Simulation summary

At the DFT-PBE level, a (11-20)-oriented surface of rhombohedral PbSnTe2 (space group R-3m, No. 166) (4.6 Å thick film) shows a surface formation energy of 0.16 J m⁻². According to DFT-PBEsol, a (10-10)-oriented surface of rhombohedral NiFe (space group R-3m, No. 166) (3.6 Å thick film) has a surface formation energy of 2.63 J m⁻². According to DFT-PBE, a (1 0 0)-oriented surface of orthorhombic Na2TeO3 (space group Pma2, No. 28) (5.3 Å thick film) has a surface formation energy of 0.34 J m⁻². At the PET-OMat-S (machine-learned potential) level, a (11-20)-oriented surface of hexagonal PtAg (space group P-6m2, No. 187) (7.0 Å thick film) shows a surface formation energy of 1.35 J m⁻². At the MACE-MPA-0 (machine-learned potential) level, the (001) surface of CrSb2 (space group Pnnm) (4.7 Å film) (remark: not the ground state) shows a surface formation energy of 0.68 J m⁻². According to SevenNet-l3i5+D3(BJ) (machine-learned potential), a (0 1 0)-oriented surface of orthorhombic Zn2SSe (space group Pmc2_1, No. 26) (6.7 Å thick film) has a surface formation energy of 0.55 J m⁻². At the MACE-MPA-0 (machine-learned potential) level, the (100) surface of Ti2GeSi3 (space group C2) (8.5 Å film) shows a surface formation energy of 1.67 J m⁻². At the DFT (LDA) level, a (1 1 0)-oriented surface of B2 VMn (8.1 Å thick film) (remark: doubtful) shows a surface formation energy of 3.70 J m⁻². According to PET-OMat-S+D3(BJ) (machine-learned potential), a (11-20)-oriented surface of wurtzite ZnS (space group P6_3mc, No. 186) (5.8 Å thick film) has a surface formation energy of 0.65 J m⁻². According to DFT-r2SCAN, a (1 0 0)-oriented surface of orthorhombic TiPtGe2 (space group Pmn2_1, No. 31) (3.7 Å thick film) (remark: doubtful: it includes the strain energy of another functional's geometry) has a surface formation energy of 1.32 J m⁻². According to SevenNet-0 (machine-learned potential), a (1 1 0)-oriented surface of tetragonal CoNiAl2 (space group P4/mmm, No. 123) (6.1 Å thick film) has a surface formation energy of 1.54 J m⁻². At the optB86b-vdW level, the (101) surface of ZrGeSb (space group P4/nmm) (13.8 Å film) (remark: doubtful: it includes the strain energy of another functional's geometry) shows a surface formation energy of 1.40 J m⁻². At the DFT-PBE level, a (0 0 1)-oriented surface of B1 TaC (8.9 Å thick film) (remark: doubtful: it includes the strain energy of another functional's geometry) shows a surface formation energy of 1.52 J m⁻². Experiment gives TaC (phase not stated) a mean surface energy of 1.29 J/m² (1373 K). According to DFT-PBEsol, a (1 1 0)-oriented surface of L21 Co2MnGa (4.0 Å thick film) has a surface formation energy of 2.38 J m⁻². According to PET-OMAD-S (machine-learned potential), a (11-20)-oriented surface of hexagonal Re3N (space group P-6m2, No. 187) (4.2 Å thick film) has a surface formation energy of 3.73 J m⁻². According to SevenNet-0+D3(BJ) (machine-learned potential), a (0 1 0)-oriented surface of M'-YTaO4 (space group P2/c, No. 13) (5.4 Å thick film) has a surface formation energy of 0.88 J m⁻².